First-principles data

According to DFT-r2SCAN, Mn5ZnGa4 [P4/mmm, tetragonal] has a computed bandgap energy of 0.00 eV.

According to DFT-r2SCAN, P-site Se (SeP) (site 2 of 2) in In3Al4P2As5 [P1, triclinic] (1 out of 4) has a lattice parameter a of 4.121 Å, a unit cell dimension b of 9.193 Å, a unit cell dimension c of 10.10 Å, a mean dopant-site bond length (CN = 4) of 2.670 Å and a volume change per atom of 1.564 %.

According to BEEF-vdW, a neutral Pd vacancy (VPd) in Ba4Pd3 [I-43d, cubic] (simulation box of 28 atoms) has an electronic density of states near the Fermi level (within about 0.4 eV) of 0.602 states/eV per atom.

At the r2SCAN+D3(BJ)-ATM level, SrCuSb [P63/mmc, hexagonal] shows an atomic volume of 25.7 A^3/atom.